When tetragonal Al2FeLaMg in P4/mmm is calculated with r2SCAN, the ε″ (interband, 0.5 eV) is 18, the ε″ (interband, 0.75 eV) is 14, the ε″ (interband, 1 eV) is 25, the ε″ (interband, 1.25 eV) is 22, the ε″ (interband, 1.5 eV) is 18 and the ε″ (interband, 2 eV) is 17.
We ran r2SCAN on HfNbNi2Si4 in P4mm and found that its number of electrons in occupied 3p states per Si atom is 2.8 and its silicon 3p band centre (filled states only, Fermi level at zero) is -3.85 eV.